- trigonal SnGePb4 in P3m1, no. 156, at 1.5 GPa: MS2 density of states N(E) averaged over approximately E_F ± 0.2 eV 0.205 states/eV per atom
- ZrPdSi2 in Pmn21, on the lattice of ZrNiSi2: DFT (PBEsol) density of states N(E) averaged over approximately E_F ± 0.2 eV 0.253 states/eV per atom